An O atom (bonded to 1 Ga and 3 Zn; 2.88 Å from the defect) at interstitial H (charge -1; as a hydroxyl; nearest metals Zn at 2.2 Å, Zn at 2.3 Å, Ga at 2.4 Å, Ga at 2.5 Å and Zn at 2.6 Å) in amorphous oxide of Ga and Zn in the atomic ratio 1:1 was studied in HSE06 on r²SCAN geometries (remark: such values missed their lab check; a learned potential made the glass; metals trap two of the electrons; includes a lasting rearrangement of the glass), where its quadrupole coupling C_Q of ¹⁷O equals -2.82 MHz.

An O atom (bonded to 4 Zn; 2.80 Å from the defect) at an O vacancy holding one H (charge -1; as H on metal; the missing O was bonded to 1 Ga and 3 Zn; nearest metals Zn at 1.7 Å, Ga at 1.9 Å, Zn at 1.9 Å, Zn at 2.0 Å and Zn at 3.5 Å) in amorphous oxide of Ga and Zn in the atomic ratio 1:2 was studied in LAK on r²SCAN geometries (remark: such values missed their lab check; a learned potential made the glass; it may ionize in a larger cell; metals trap two of the electrons, and in HSE06 such forms are almost never as stable as charge +1), where its quadrupole coupling C_Q of ¹⁷O equals -1.92 MHz.

Within r2SCAN, an O atom (bonded to 1 In and 2 Ga at 1.82 to 2.12 Å) in In-Ga-Zn oxide (amorphous, 2:3:1 metal atomic ratio) (sample 5, generated by quenching, no defect introduced) (remark: such values missed their lab check; a learned potential made the glass) is found to have a quadrupole coupling C_Q of ¹⁷O of 5.27 MHz and a field-gradient asymmetry η of 0.38.

An O atom (bonded to 2 Ga and 1 Zn at 1.84 to 2.00 Å) in amorphous In-Ga-Zn oxide (In:Ga:Zn = 1:1:4) (defect-free, quenched sample 5) was studied in HSE06 on r²SCAN geometries (remark: such values missed their lab check; a learned potential made the glass), where its quadrupole coupling C_Q of ¹⁷O equals 4.64 MHz.

An O atom (bonded to 2 In and 2 Zn; 3.62 Å from the defect) at an O vacancy (charge +2; the missing O was bonded to 3 In; nearest metals In at 2.5 Å, In at 2.6 Å, In at 3.0 Å, Zn at 3.2 Å and Zn at 3.4 Å) in In-Ga-Zn oxide (amorphous, 3:1:2 metal atomic ratio) was studied in LAK on r²SCAN geometries (remark: such values missed their lab check; a learned potential made the glass), where its quadrupole coupling C_Q of ¹⁷O equals -2.21 MHz.

An O atom (bonded to 2 In and 2 Ga; 3.93 Å from the defect) at interstitial H (charge -1; as a hydroxyl; nearest metals Zn at 2.4 Å, Zn at 2.5 Å, In at 2.7 Å, In at 2.9 Å and In at 3.0 Å) in amorphous In-Ga-Zn oxide (In:Ga:Zn = 2:1:2) was studied in LAK on r²SCAN geometries (remark: such values missed their lab check; a learned potential made the glass; it may ionize in a larger cell; metals trap two of the electrons, and in HSE06 such forms are almost never as stable as charge +1; includes a lasting rearrangement of the glass), where its quadrupole coupling C_Q of ¹⁷O equals -3.45 MHz.

An O atom (bonded to 3 In; 1.79 Å from the defect) at interstitial H (charge -1; as a hydroxyl; nearest metals In at 2.5 Å, In at 2.6 Å, In at 2.8 Å, In at 3.0 Å and In at 3.3 Å) in amorphous In-Ga oxide (In:Ga = 3:1) was studied in HSE06 on r²SCAN geometries (remark: such values missed their lab check; a learned potential made the glass; it may ionize in a larger cell; metals trap two of the electrons, and in HSE06 such forms are almost never as stable as charge +1; the sign means little, as η is near 1), where its quadrupole coupling C_Q of ¹⁷O equals -3.59 MHz.

An O atom (bonded to 4 Zn; 3.19 Å from the defect) at interstitial H (charge -1; as a hydroxyl; nearest metals Zn at 2.4 Å, Zn at 2.6 Å, Zn at 2.7 Å, Zn at 2.9 Å and Zn at 3.0 Å) in amorphous oxide of In and Zn in the atomic ratio 1:5 was studied in HSE06 on r²SCAN geometries (remark: such values missed their lab check; a learned potential made the glass; it may ionize in a larger cell; metals trap two of the electrons, and in HSE06 such forms are almost never as stable as charge +1), where its quadrupole coupling C_Q of ¹⁷O equals 1.84 MHz.

An O atom (bonded to 2 Ga and 2 Zn at 1.87 to 2.22 Å) in amorphous oxide of Ga and Zn in the atomic ratio 5:1 (sample 5, generated by quenching, no defect introduced) was studied in r2SCAN (remark: such values missed their lab check; a learned potential made the glass; the sign means little, as η is near 1), where its quadrupole coupling C_Q of ¹⁷O equals -3.33 MHz and its field-gradient asymmetry η equals 0.99.

Within LAK on r²SCAN geometries, an O atom (bonded to 1 In, 1 Ga and 1 Zn; 3.21 Å from the defect) at interstitial H (charge +1; as a hydroxyl; nearest metals Ga at 2.5 Å, In at 2.7 Å, Zn at 2.8 Å, Ga at 3.1 Å and In at 3.1 Å) in In-Ga-Zn oxide (amorphous, 3:2:1 metal atomic ratio) (remark: such values missed their lab check; a learned potential made the glass; includes a lasting rearrangement of the glass) is found to have a quadrupole coupling C_Q of ¹⁷O of 5.60 MHz.

Within r2SCAN, an O atom (bonded to 1 In and 3 Zn at 2.01 to 2.21 Å) in amorphous oxide of In and Zn in the atomic ratio 1:2 (sample 4, generated by quenching, no defect introduced) (remark: such values missed their lab check; a learned potential made the glass; the sign means little, as η is near 1) is found to have a quadrupole coupling C_Q of ¹⁷O of -2.80 MHz and a field-gradient asymmetry η of 0.99.

Within r2SCAN, an O atom (bonded to 1 In, 1 Ga and 2 Zn; to 1 In, 1 Ga and 1 Zn without the defect; 2.98 Å from the defect) at an O vacancy (charge +2; the missing O was bonded to 1 Ga and 2 Zn; nearest metals Zn at 2.3 Å, Zn at 2.4 Å, Zn at 2.9 Å, Ga at 3.0 Å and Ga at 3.1 Å) in In-Ga-Zn oxide (amorphous, 1:3:6 metal atomic ratio) (remark: such values missed their lab check; a learned potential made the glass; includes a lasting rearrangement of the glass; the sign means little, as η is near 1) is found to have a quadrupole coupling C_Q of ¹⁷O of 3.32 MHz and a field-gradient asymmetry η of 0.98.